Compound	Symmetry	Case	Method	Remark	Result
Mg/Hf co-substituted wurtzite AlN with cation-site fractions of 8.33% Mg and 8.33% Hf	-	(0001) film at -2% biaxial strain, one quasi-random Al40Mg4Hf4N48 cell	r2SCAN+rVV10	not checked against measurements	static permittivity perpendicular to c (at fixed strain) 8.08; static permittivity along c (at fixed strain) 10.19
ionizing collision of an electron with a free PbOCl molecule producing PbCl + O⁺ + 2e	-	-	ωB97M-V//ωB97X-D3(BJ)	not checked against measurements	thermochemical threshold energy at 0 K 16.41 eV
gas-phase reaction SeMe(tBu) → SeMe + tBu	-	-	r2SCAN-D4//PBE0-D3(BJ)	-	bond dissociation enthalpy at 298 K 218.5 kJ/mol
an antiparallel bilayer of PtS2 in AbC CbA stacking	-	under a vertical pressure of 8 GPa, sites lettered from the bottom, anions in capitals	LDA	not checked against measurements	energy (enthalpy) relative to AbC AcB stacking 569.87 meV per unit cell; interlayer spacing between the facing atomic planes 3.015 Å
H-segregated Ru(0001)/TiN(001) coincidence interface	-	one solute atom per 1.01 nm², matched at 16:11 surface cells, rotated by 4.3°, TiN strained by 3.1% and -0.2%	RPBE	the same calculation in r2SCAN missed its lab check; an idealized interface, with no sites tried inside the TiN	Rice-Wang change in the work of separation per solute atom (negative if embrittling) (solute on the Ru fracture surface) -0.76 eV
SiO2(101) surface (α-cristobalite) bearing 4.9 OH/nm² as single silanols	-	reaction O-Ru(EtCp)* + H2O + H2O → O-Ru(OH)* + EtCpH + H2O (co-reactant's ligand exchange; following O-H* + Ru(EtCp)(dmpd) → O-Ru(EtCp)* + Hdmpd; the grafted Ru is bonded to one O and one OH of the surface; dmpd = 2,4-dimethylpentadienyl), 1.63 nm² cell	rev-vdW-DF2//r2SCAN+rVV10	not checked against measurements	co-adsorption energy of both molecules before reaction (negative if bound) -1.55 eV
O interstitial near the amorphous HfO2/amorphous InGaZn4O7 interface	-	4.3 Å into the amorphous HfO2 from interface 1, bonded to 2 Hf + 1 O at charge +2, bonded to 3 Hf at charge -2	HSE06	one site in one model; the glass itself may hold the carrier; not converged with the cell's size; this method missed its lab check; includes rebonding	mass-weighted displacement ΔQ between the charge states (0/-2) 20.3 amu^½ Å
a regular O atom near the interface of amorphous HfO2 on amorphous In3GaZn2O8	-	0.1 Å into the amorphous HfO2 from interface 2, total charge +1, reaction: O-H → H on another O, sought towards the channel's middle	r2SCAN + transition-state theory with a kT/h prefactor	one path at one site in one model; may include a change elsewhere in the stack; not checked against measurements	log10 of the zero-point-corrected forward rate per second (at 125 °C) 8.8; log10 of the zero-point-corrected forward rate per second (at 400 °C) 10.7; log10 of the zero-point-corrected reverse rate per second (at 125 °C) 1.7; log10 of the zero-point-corrected reverse rate per second (at 400 °C) 6.5
substitutional Ru on one Al site 1.1 Å below the Al-terminated Al3Ti(110) surface	-	-	r2SCAN+rVV10 on rescaled rev-vdW-DF2 geometries	the same calculation in rev-vdW-DF2 missed its lab check on pure metals	substitution energy (Ru taken from solid Ru, Al returned to solid Al) 0.00 eV; segregation energy (from the like site 4.0 Å deep, negative if this site is favored) -0.82 eV
bare W(110)	-	reaction [C5H4N]* + HfI4 → I* + [C5H4N]HfI3* at a full inhibitor layer of pyridine (bound by pyridine → C5H4N* + ½ H2; 4.7 per nm²), 1.48 nm² cell, gas at 10 Pa	transition-state theory on optB88-vdW//r2SCAN+rVV10	not checked against measurements; from a constrained structure, not a true saddle; the product can fall back, so it assumes a further step that takes 1 s; with estimated vibrations	log10 of the net rate per site in s⁻¹, ignoring competing reactions (150 °C) -29.1; log10 of the net rate per site in s⁻¹, ignoring competing reactions (250 °C) -26.3; log10 of the net rate per site in s⁻¹, ignoring competing reactions (350 °C) -24.3
Al5Mo	R-3c	random substitution of aluminum by molybdenum, 6.2 per 100 lattice sites, or 8% of the Al sites	r2SCAN on PBEsol geometries	-	density of states at the Fermi level 0.29 states/(eV atom)
the Σ19 (532)[-111] symmetric tilt grain boundary in CsCl-type NiAl	-	-	PBEsol + Landauer transport	the same calculation in r2SCAN missed its lab check on pure metals' clean boundaries; may depend on the cell's size	specific resistance 0.491 fΩ m²; mean electron reflection probability 34.0 %; Landauer conductance per area 0.6932 ×10¹⁵ S/m²